Simulation summary

Crystal & System & Functional & Remark & Zn 1s binding energy shift without final-state effects, relative to the Zn average in the defect-free film [eV] & Defect-induced initial-state shift in the Zn 1s binding energy of the same atom [eV] \\
\hline
amorphous InGaZnO$_{4}$ quenched at 3 K/ps & Zn atom (bonded to 5 O and 1 H; to 5 O without the defect; 1.82 Å from the defect) at interstitial H (charge -1; as H on metal; nearest metals Zn at 1.6 Å, Zn at 1.8 Å, Ga at 3.0 Å, Zn at 3.4 Å and Zn at 3.4 Å) & r²SCAN & not checked against measurements; a learned potential made the glass; usually not the lowest form at this charge; includes a lasting rearrangement of the glass; without the cell's charged background, about 0.2 eV higher per unit of positive charge; with the core hole its sign may differ & 0.02 & 0.11 \\
amorphous In-Ga-Zn oxide (In:Ga:Zn = 5:1:6) & Zn atom (bonded to 4 O; 3.43 Å from the defect) at an O vacancy holding one H (charge -1; as H on metal; the missing O was bonded to 1 In, 1 Ga and 1 Zn; nearest metals Ga at 1.6 Å, In at 2.2 Å, Zn at 2.9 Å, In at 3.3 Å and In at 3.5 Å) & r²SCAN & not checked against measurements; a learned potential made the glass; it may ionize in a larger cell; metals trap two of the electrons, and in HSE06 such forms are almost never as stable as charge +1; without the cell's charged background, about 0.2 eV higher per unit of positive charge; with the core hole its sign may differ & -0.15 & -0.04 \\
amorphous 1:1:4 indium-gallium-zinc oxide & Zn atom (bonded to 4 O; 2.89 Å from the defect) at interstitial H (charge -1; as H on metal; nearest metals Ga at 1.6 Å, Zn at 2.6 Å, Zn at 2.9 Å, Zn at 3.0 Å and Zn at 3.0 Å) & r²SCAN & not checked against measurements; a learned potential made the glass; usually not the lowest form at this charge; without the cell's charged background, about 0.2 eV higher per unit of positive charge; with the core hole its sign may differ & 0.35 & 0.20 \\
amorphous In-Ga-Zn oxide (In:Ga:Zn = 2:1:1) & Zn atom (bonded to 4 O; 3.62 Å from the defect) at an O vacancy holding one H (charge +1; as H on metal; the missing O was bonded to 1 In, 1 Ga and 1 Zn; nearest metals Zn at 1.7 Å, In at 2.1 Å, Ga at 2.5 Å, Ga at 3.0 Å and Zn at 3.6 Å) & r²SCAN & not checked against measurements; a learned potential made the glass; includes a lasting rearrangement of the glass; without the cell's charged background, about 0.2 eV higher per unit of positive charge; with the core hole its sign may differ & 0.38 & 0.55 \\